Simulation summary

Formula	System	Method	Interatomic distance between the newly bonded O and H atoms in the product [Å]
hydroxylated (0001) surface of α-quartz SiO2 with 9.7 geminal Si-OH groups per nm²	etch step (*O)SiCl3 + HCl(g) → *OH + SiCl4(g) (HCl breaking the last Si-O back bond; once the site has reacted with 1 HCl), A_cell = 1.44 nm²	r2SCAN+rVV10	0.98